Computed values

A surface Al atom (bonded to 3 N; 2.0 Å below the adsorbate-free surface's top heavy atom) beside intact adsorbed MoO2Cl2 on AlN(0001) with 3/4 ML of F (1 ML = one per top-layer Al atom) (coverage 1.00 × 10¹⁴ cm⁻²) was studied in PBEsol ΔSCF on r2SCAN+rVV10 geometries (remark: its lab check passed, but had no case like this; the slab has an unscreened polarization field; the slab's own field lowers the top's lines by roughly 0.55 eV against the substrate's; a bond of the surface opens), where its Al 2p3/2 core-level shift with respect to the substrate line equals 0.69 eV.